Simulation summary

At the r2SCAN level, a Zn atom (bonded to 3 O; 3.52 Å from the defect) at interstitial H (charge +1; as a hydroxyl; nearest metals Zn at 2.5 Å, In at 2.6 Å, Zn at 2.6 Å, In at 2.8 Å and In at 3.0 Å) in underdense amorphous InGaZnO4 of density 4.75 g/cm³ (remark: such values missed their lab check; a learned potential made the glass) shows a ⁶⁷Zn C_Q of -47.0 MHz and an EFG asymmetry parameter η of 0.82. At the HSE06 on r²SCAN geometries level, a Zn atom (bonded to 4 O; 3.15 Å from the defect) at interstitial H (charge -1; as a hydroxyl; nearest metals Zn at 2.4 Å, Zn at 2.4 Å, Zn at 2.6 Å, In at 2.6 Å and In at 2.7 Å) in amorphous InGaZnO_x (In/Ga/Zn molar ratio 3/1/2) (remark: such values missed their lab check; a learned potential made the glass; it may ionize in a larger cell; metals trap two of the electrons, and in HSE06 such forms are almost never as stable as charge +1) shows a ⁶⁷Zn C_Q of 8.8 MHz. According to r2SCAN, a Zn atom (bonded to 4 O at 1.91 to 2.08 Å) (the 3rd highest in coupling of 3 such) in amorphous InGaZnO_x (In/Ga/Zn molar ratio 2/2/1) (pristine structure from quench run 1) (remark: such values missed their lab check; a learned potential made the glass) has a ⁶⁷Zn C_Q of -23.0 MHz and an EFG asymmetry parameter η of 0.35. According to HSE06 on r²SCAN geometries, a Zn atom (bonded to 4 O at 1.93 to 2.07 Å) in amorphous InGaZnO_x (In/Ga/Zn molar ratio 2/1/1) (pristine structure from quench run 6) (remark: such values missed their lab check; a learned potential made the glass) has a ⁶⁷Zn C_Q of -16.4 MHz. According to r2SCAN, a Zn atom (bonded to 4 O; 3.29 Å from the defect) at interstitial H (charge +1; as a hydroxyl; nearest metals Zn at 2.5 Å, Zn at 2.6 Å, In at 2.7 Å, In at 3.0 Å and Zn at 3.3 Å) in amorphous InGaZnO_x (In/Ga/Zn molar ratio 5/1/6) (remark: such values missed their lab check; a learned potential made the glass; the sign means little, as η is near 1) has a ⁶⁷Zn C_Q of -26.4 MHz and an EFG asymmetry parameter η of 0.91.